| Crystal | Symmetry | Case | Theory | Remark | Result | experimental value |
|---|---|---|---|---|---|---|
| Cu$_7$InO$_4$ | P2/m | ε = +3% along [001], all other strain components zero | PBE | - | calculated minimum vertical band gap 0.756 eV | - |
| B2 AuZn | Pm-3m | -1.2% biaxial strain in the (001) plane | PBEsol | - | density 14.27 g/cc; avg. NN distance r$_{NN}$ 2.707 Å; distance from zinc to the closest atom in its first coordination shell 2.707 Å; d$_{max}$ from Zn to its first coordination shell 2.707 Å; perpendicular strain ε$_⊥$ along the (001) normal 2.033 % | - |
| Ag$_5$AuSn$_2$ | Pm | - | PBEsol | - | density of electronic states g(E) within roughly 0.2 eV on either side of the Fermi level 0.264 states/eV per atom | - |
| C$_2$Mn$_5$ | C2/c | - | PBEsol | - | calculated band gap 0.00 eV | - |
| Fe2Co3Ni3 | P4mm | +3% biaxial strain in the (001) plane, other dimensions held | EAM (force field) | - | strain energy per atom 19.35 meV atom⁻¹; avg. in-plane stress (+ = tension) 8.448 GPa | - |
| diamond (carbon) | - | - | PBE | - | calculated band gap 4.14 eV | band gap 5.3 eV (diamond, 300 K) |
| ScGa3C | Pm-3m | - | LDA | doubtful | density of electronic states g(E) within roughly 0.2 eV on either side of the Fermi level 0.610 states/eV per atom | - |
| Ge$_5$SiSn$_4$ | Imm2 | [010] axis strained uniaxially by -1.5% | r2SCAN | - | d$_{max}$ from Sn to its first coordination shell 2.772 Å; strain averaged over the two transverse directions 0.344 % | - |